DFT results

monoclinic hafnium dioxide, Ca_Hf–S_O, charge 0, on the O site with 3 Hf at 2.04 to 2.14 Å, atom: Ca with 6 O at 2.15 to 2.38 Å and 1 S at 2.67 Å, part of the defect | r²SCAN ΔSCF (remark: such values missed their lab check, which had only other elements) | ΔE_B(Ca 2p) relative to Ca_Hf (q = -2) 0.75 eV | initial-state contribution to the Ca 2p core-level shift relative to substitutional Ca on the Hf site in charge state -2 0.86 eV | core-hole screening contribution to the Ca 2p binding-energy shift with respect to substitutional Ca_Hf with charge -2 -0.11 eV
β-gallia (C2/m, No. 12), Ca_Ga–Ti_Ga, charge 0, on the Ga site with 6 O at 1.94 to 2.07 Å, atom: Ca with 6 O at 2.15 to 2.35 Å, part of the defect | HSE06 ΔSCF on r²SCAN geometries (remark: such values missed their lab check, which had only other elements) | ΔE_B(Ca 2p) relative to Ca_Ga (q = -1) 0.59 eV
wurtzite aluminium nitride (P6_3mc, No. 186), Ca_Al–V_N, charge +2, atom: Ca with 4 N at 2.21 to 2.86 Å, part of the defect | HSE06 ΔSCF on r²SCAN geometries (remark: such values missed their lab check, which had only other elements) | ΔE_B(Ca 2p) relative to Ca_Al (q = -1) 2.91 eV